According to GGA-PBE, Sn2CuAg5 (space group Pmm2, no. 25) (uniaxial strain ε = -1.5% along [100]) (remark: doubtful) has a ΔE vs. the undeformed cell of 1.318 meV atom⁻¹.